K1 O2 Pr1 (R-3m, no. 166) / DFT-PBEsol / lattice constant a 3.574 Å / lattice constant c 18.49 Å / density 5.163 g/cm³ / mean distance to the nearest neighbour 2.483 Å / shortest distance between two atoms 2.374 Å [measured: a = 3.64, c = 18.65 Å (α-NaFeO2 type)]
galena (PbS) (Fm-3m, no. 225), W dopant on a Pb site (W_{Pb}), 1 in 16 / DFT-HSE06 (remark: doubtful: the moment doesn't fit the electron count, so bands are partly filled on this k-mesh) / calculated gap between filled and empty levels 0.000 eV / net spin moment of the cell 3 μB / largest spin moment on one atom 2.197 μB
As4 W5(110) slab (I4/m, no. 87), 20.3 Å film / rev-vdW-DF2 (remark: doubtful: it includes the strain energy of another functional's geometry) / surface energy 1.19 J/m²
Pt2 Sn1 Y1(10-10) slab (P63/mmc, no. 194), 3.9 Å film / DFT-r2SCAN / density of states within about 0.2 eV of the Fermi level 0.647 states/eV per atom